Calculated properties

We ran HSE06 hybrid DFT on the (v_{In} + Ga_{In}) complex in bixbyite In2O3 (charge 0, spin 1/2, on the In site with 6 O at a mean 2.19 Å and the In site with 6 O at a mean 2.19 Å, about C1 symmetry, nucleus: In with 6 O at 2.13 to 2.44 Å, 3.28 Å from the atom with the most spin) and found that its CQ(¹¹⁵In) is 211 MHz, its electric field gradient asymmetry parameter is 0.38, its Voronoi spin population of the atom is -0.001 electrons, its local s-channel spin population (PAW-sphere projection) is -0.001 electrons, its integrated p spin density inside the atomic PAW sphere is -0.001 electrons and its d-projected spin magnetization within the atom's PAW sphere is 0.001 electrons.
When Tc on Ga's site in InGaZnO4 (space group P2/m) (Ga and Zn ordered in rows, charge +2, spin 1, about Cs symmetry, nucleus: In with 6 O at 2.15 to 2.31 Å, 3.67 Å from the atom with the most spin) is calculated with r2SCAN on HSE06 geometries, the CQ(¹¹⁵In) is 209 MHz and the Voronoi spin population of the atom is 0.005 electrons.